Task: estimate the DFT (r2SCAN) result for AlCuNi2 in Pmmm, #47.
Answer: electron-phonon coupling strength λ 0.140 and electronic mean free path at room temperature 20.81 nm

Q: What does DFT (r2SCAN) give for MoZr3Si2 in Fmm2, #42?
A: The electron-phonon coupling strength λ is 0.429 and the electronic mean free path at room temperature is 4.143 nm.

Task: estimate the DFT (r2SCAN) result for CdAu3 in Pm-3m, #221.
Answer: electron-phonon coupling strength λ 0.375 and electronic mean free path at room temperature 14.27 nm

Task: estimate the DFT (r2SCAN) result for NbGe in P213, #198.
Answer: electron-phonon coupling strength λ 0.395 and electronic mean free path at room temperature 6.125 nm

Task: estimate the DFT (PBEsol) result for AlCuAg2 in Imm2, #44 (fixed Ag2CuIn cell).
Answer: electron-phonon coupling strength λ 0.541 and electronic mean free path at room temperature 9.798 nm

Q: What does DFT (r2SCAN) give for Ti2ZrHfSi2 in Cm, #8?
A: The electron-phonon coupling strength λ is 0.238 and the electronic mean free path at room temperature is 8.728 nm.

Q: What does DFT (PBEsol) give for Mo2NbHfN4 in P2/m, #10 (fixed HfZrMo2N4 cell)?
A: The electron-phonon coupling strength λ is 0.803 and the electronic mean free path at room temperature is 3.055 nm.

Task: estimate the DFT (r2SCAN) result for Al3Ag2Ti in Pm, #6 (fixed TiCu2Al3 cell).
Answer: electron-phonon coupling strength λ 0.226 and electronic mean free path at room temperature 14.61 nm

Q: What does DFT (r2SCAN) give for Mo2TiNb in Imm2, #44 (fixed NbWMo2 cell)?
A: The electron-phonon coupling strength λ is 0.528 and the electronic mean free path at room temperature is 6.327 nm.

Task: estimate the DFT (r2SCAN) result for In2ZrY2 in Immm, #71.
Answer: electron-phonon coupling strength λ 0.503 and electronic mean free path at room temperature 2.658 nm

Q: What does DFT (r2SCAN) give for TiWSiGe3 in Cm, #8?
A: The electron-phonon coupling strength λ is 0.287 and the electronic mean free path at room temperature is 10.87 nm.

Task: estimate the DFT (r2SCAN) result for Zr3WN4 in Pmm2.
Answer: electron-phonon coupling strength λ 0.572 and electronic mean free path at room temperature 3.690 nm